With SevenNet-0 (machine-learned potential), we obtain for an Al-for-Pt substitution (AlPt) in cubic CaYPt<sub>2</sub> (space group Fm-3m) (substituted fraction x = 1/16) a substitution energy E<sub>sub</sub> of 1.1 eV.

Calculations on a Hg-for-Zn substitution (HgZn) (site 1 of 2) in tetragonal ordered Cd<sub>0.2</sub>Zn<sub>0.8</sub>O (space group I-4m2) (substituted fraction x = 1/20) with HSE06 hybrid DFT (remark: doubtful: it includes the strain energy of another functional's geometry) yield a substitution energy E<sub>sub</sub> of 3.0 eV.